{"formula": "(101)-oriented alpha-cristobalite SiO2 with 4.9 Q3 Si-OH surface sites per nm²", "case": "band of the torsion of OH bonded to Si (mixed with the bend of MoH bonded to two N and O; the highest in wavenumber of 3 such; one mode per cell) at the reacting site after the step O-Mo(NMe2)3* → O-MoH(NMe2)2* + MeN=CH2 (earlier: Mo(NMe2)4 binds at O-H and loses NMe2 as HNMe2), A_cell = 1.6 nm²", "xc": "GGA-PBEsol", "remark": "not checked against measurements; the product may have lower forms; rough, from few k-points", "infrared intensity (per cell, summed over both in-plane directions) [km/mol]": 200}